Calculated properties

PBE0-D3(BJ) gives the gas-phase reaction BH2I → BH2 + I a B-L bond length in the reactant (L = leaving ligand, bound through I) of 2.100 Å, a total Wiberg-Mayer bond index to the leaving ligand of 1.42, a relaxed force constant of the dissociating bond of 244 N/m, a Σq_Bader over the atoms of the leaving ligand, reactant state of -0.35 e and an electronic dissociation energy with fragments kept at their geometries in the reactant of 401 kJ mol⁻¹.